Task: estimate the DFT-PBEsol result for the V_Cu^{0} defect in Ti-Rh-Cu-Sn compound TiRhCuSn (F-43m) (pure-element reservoirs, 32-atom supercell).
Answer: defect formation energy -0.23 eV

Task: estimate the DFT-PBEsol result for the V_W^{0} defect (14-fold site) in ordered W0.5Mo0.5 (R3) (supercell size: 32 atoms, chemical potential limit: W-rich).
Answer: defect formation energy 3.67 eV

Task: estimate the SCAN+rVV10 result for the H_i^{0} defect in ordered Rb0.5K0.5IO3 (Pm) (pure-element reservoirs, 30-atom supercell) (remark: doubtful: it includes the strain energy of another functional's geometry).
Answer: defect formation energy 2.32 eV

Q: What does DFT-r2SCAN give for the C_i^{0} defect in tantalum molybdenum aluminum nitride Ta2MoAlN2 (P4/nmm) (pure-element reservoirs, 48-atom supercell) (remark: doubtful)?
A: The defect formation energy is 1.35 eV.

Q: What does DFT-PBEsol give for the V_Au^{0} defect (next to 6 Ag and 6 Au) in Au-Ag compound Au3Ag2 (P4/m) (supercell size: 30 atoms, chemical potential limit: Au-rich)?
A: The defect formation energy is 0.99 eV.

Task: estimate the r2SCAN+rVV10 result for the V_P^{0} defect (site 2 of 5) in P5 Sb1 (Cm) (supercell size: 60 atoms, chemical potential limit: Sb-rich) (remark: doubtful: it includes the strain energy of another functional's geometry).
Answer: defect formation energy 1.34 eV

Q: What does PET-OMat-S (machine-learned potential) give for the Vac_Al^{0} defect (site 1 of 2) in V-Al-Sn compound V12Al3Sn (Pmmm) (pure-element reservoirs, 32-atom supercell)?
A: The defect formation energy is 3.14 eV.

Task: estimate the PET-OMAD-S (machine-learned potential) result for the V_Sc^{0} defect in scandium hafnium nitride ScHfN (P3m1) (pure-element reservoirs, 27-atom supercell).
Answer: defect formation energy 3.30 eV

Task: estimate the DFT-r2SCAN result for the Cd_Sn^{0} defect in lead cadmium tin sulfide PbCdSnS3 (P3m1) (pure-element reservoirs, 24-atom supercell).
Answer: defect formation energy -0.59 eV

Task: estimate the DFT-r2SCAN result for a neutral C vacancy in Y2CN2O2 (P63/mmc) (42-atom cell, from the pure elements).
Answer: defect formation energy 3.71 eV

Q: What does r2SCAN+rVV10 give for the V_La^{0} defect (14-fold site) in La-Ga-Sn compound La5Ga2Sn (I4/mcm) (pure-element reservoirs, 32-atom supercell) (remark: doubtful: it includes the strain energy of another functional's geometry)?
A: The defect formation energy is 1.77 eV.

Task: estimate the DFT-r2SCAN result for the Al_Ti^{0} defect (6-fold site) in hafnium titanium aluminum carbide Hf2Ti3Al2C3 (R-3m) (pure-element reservoirs, 40-atom supercell).
Answer: defect formation energy 2.98 eV

Q: What does DFT (LDA) give for a neutral Ta interstitial in Ba2ScTaO6 (P4/mmm) (30-atom cell, from the pure elements) (remark: doubtful: it includes the strain energy of another functional's geometry)?
A: The defect formation energy is 5.40 eV.

Q: What does r2SCAN+D4 give for the V_Ba^{0} defect (6-fold site) in Ba-Au-Cu compound Ba2AuCu (Amm2) (pure-element reservoirs, 24-atom supercell) (remark: doubtful: it includes the strain energy of another functional's geometry)?
A: The defect formation energy is 1.74 eV.

Q: What does DFT-r2SCAN give for the Ni_Ga^{0} defect in lanthanum nickel gallium boride LaNi3GaB (P-31m) (pure-element reservoirs, 36-atom supercell) (remark: doubtful)?
A: The defect formation energy is 0.27 eV.

Task: estimate the r2SCAN+D3(BJ)-ATM+SOC result for a neutral Bi interstitial in CaBi (P4/mmm) (32-atom cell, Bi-rich) (remark: doubtful: it includes the strain energy of another functional's geometry).
Answer: defect formation energy 1.46 eV

Q: What does optB88-vdW give for the V_Te^{0} defect in CsCl-type barium monotelluride (supercell size: 32 atoms, chemical potential limit: Ba-rich)?
A: The defect formation energy is 0.11 eV.

Task: estimate the DFT (LDA) result for a neutral Cs vacancy in Cs2TiBr5I (I4mm) (36-atom cell, from the pure elements) (remark: doubtful: it includes the strain energy of another functional's geometry).
Answer: defect formation energy 4.71 eV

Task: estimate the DFT-HSE06 result for the V_N^{0} defect (7-fold site) in zirconium titanium niobium nitride Zr2TiNbN4 (P-6m2) (pure-element reservoirs, 72-atom supercell) (remark: doubtful: it includes the strain energy of another functional's geometry).
Answer: defect formation energy 2.65 eV

Q: What does DFT-HSE06 give for the Vac_Li^{0} defect (site 5 of 5) in monoclinic trilithium hexafluorovanadate (pure-element reservoirs, 60-atom supercell) (remark: doubtful: it includes the strain energy of another functional's geometry)?
A: The defect formation energy is 4.86 eV.

Task: estimate the DFT-PBEsol result for the V_Ga^{0} defect (next to 3 N and 1 P) in Al3 Ga2 N2 P3 (P1) (pure-element reservoirs, 30-atom supercell) (remark: doubtful).
Answer: defect formation energy 4.13 eV

Task: estimate the DFT-HSE06 result for a neutral Li vacancy in Rb2NaLiTe2 (P-4m2) (24-atom cell, from the pure elements) (remark: doubtful: it includes the strain energy of another functional's geometry).
Answer: defect formation energy 2.75 eV

Q: What does DFT-PBEsol give for the Ge_Sn^{0} defect (next to 4 Ge) in ordered Sn0.25Si0.25Ge0.5 (Amm2) (pure-element reservoirs, 32-atom supercell)?
A: The defect formation energy is -0.03 eV.

Task: estimate the DFT-r2SCAN result for the Ga_Sb^{0} defect (4-fold site) in barium palladium gallium antimonide Ba2Pd4GaSb3 (P-4m2) (pure-element reservoirs, 30-atom supercell).
Answer: defect formation energy 0.44 eV

Task: estimate the MACE-MPA-0 (machine-learned potential) result for the V_Zn^{0} defect (next to 3 S and 1 Se) in ordered Mg0.4Zn0.6S0.8Se0.2 (Cm) (pure-element reservoirs, 30-atom supercell).
Answer: defect formation energy 3.52 eV

Task: estimate the DFT-r2SCAN result for a neutral Au-on-Pt antisite in Ba6Pt2Au (P-31m) (27-atom cell, from the pure elements) (remark: doubtful).
Answer: defect formation energy 0.59 eV

Task: estimate the AM05 result for the Ge_Al^{0} defect in barium aluminum germanide BaAlGe (P-6m2) (pure-element reservoirs, 24-atom supercell) (remark: doubtful: it includes the strain energy of another functional's geometry).
Answer: defect formation energy -0.13 eV

Task: estimate the SCAN result for the Se_i^{0} defect in Pb7 S5 Se1 Te1 (Imm2) (pure-element reservoirs, 28-atom supercell) (remark: doubtful: it includes the strain energy of another functional's geometry).
Answer: defect formation energy 1.04 eV

Task: estimate the rev-vdW-DF2 result for the V_K^{0} defect in potassium hafnium tantalum oxide K2HfTaO6 (Fm-3m) (pure-element reservoirs, 40-atom supercell) (remark: doubtful: it includes the strain energy of another functional's geometry).
Answer: defect formation energy 4.99 eV

Q: What does DFT-HSE06 give for the F_i^{0} defect in rubidium lithium mercury fluoride RbLiHgF6 (P312) (pure-element reservoirs, 27-atom supercell) (remark: doubtful: it includes the strain energy of another functional's geometry)?
A: The defect formation energy is -1.14 eV.

Task: estimate the DFT-PBEsol result for the V_Co^{0} defect in shandite-type Co3Sn2Se2 (pure-element reservoirs, 28-atom supercell).
Answer: defect formation energy 0.24 eV

Q: What does DFT (LDA) give for the V_Ga^{0} defect in Sr-Ga-Sn compound Sr5Ga2Sn (Fmmm) (pure-element reservoirs, 32-atom supercell) (remark: doubtful: it includes the strain energy of another functional's geometry)?
A: The defect formation energy is 1.33 eV.